First-principles data

formula  case  method  remark  surface-normal component of the infrared intensity per cell [km/mol]
(101)-oriented alpha-cristobalite SiO2 with 4.9 Q3 Si-OH surface sites per nm²  band of the Si-O stretch of OH bonded to Si (mixed with the bend of OH bonded to Si; motion of the slab's own bonds; 5 modes per cell) at the reacting site before the step O-SiMe3* + SiCl4 → O-SiCl3* + SiMe3Cl (earlier: SiMe3(NMe2) binds at O-H and loses NMe2 as HNMe2), 1.6 nm² supercell  r2SCAN+rVV10  not checked against measurements  430